Calculated properties

## HfO2 [Pca21], Si(Hf) defect, overall spin moment 0 μB when the defect charge is 0, 1 μB when it is -1, metastable arrangement when it is 0
r²SCAN results
remark: such values missed their lab check
energy released on relaxing charge state 0 from the equilibrium geometry of charge state -1 to its own: 1.98 eV
Huang–Rhys factor S for relaxation in charge state 0 from the geometry of charge state -1: 47
effective mode energy in charge state 0, one-dimensional 0/-1 configuration coordinate: 39 meV
effective mode energy in charge state -1, one-dimensional 0/-1 configuration coordinate: 25 meV
0 K emission peak width (FWHM) for capture of a VBM hole by the -1 charge state: 0.48 eV

## Si-I, As(Si)-Si(i), M_tot = 0 μ_B at q = +1, M_tot = 1 μ_B at q = 0
r²SCAN results
remark: it has rearranged away from the named sites; such values missed their lab check
energy released on relaxing charge state +1 from the equilibrium geometry of charge state 0 to its own: 0.24 eV
energy released on relaxing charge state 0 from the equilibrium geometry of charge state +1 to its own: 0.28 eV

## alpha-Al2O3 [R-3c], Y(Al)-Va(O), M_tot = 1 μ_B at q = +3, M_tot = 0 μ_B at q = +2
r²SCAN results
remark: one charge would lose its carrier to a band; from an extrapolated curve; such values missed their lab check
energy released on relaxing charge state +3 from the equilibrium geometry of charge state +2 to its own: 1.09 eV
Huang–Rhys factor S for relaxation in charge state +3 from the geometry of charge state +2: 18